Calculated properties

diindium trisulfide [C2/m]
functional: PET-OMAD-S (machine-learned potential)
formation energy: -0.6 eV/atom
measured: In2S3 (I41/amd): formation enthalpy -355.6 kJ/mol (298 K)

Ga2AlP3 [C2221]
functional: AM05
remark: doubtful: it includes the strain energy of another functional's geometry
formation energy: -0.4 eV/atom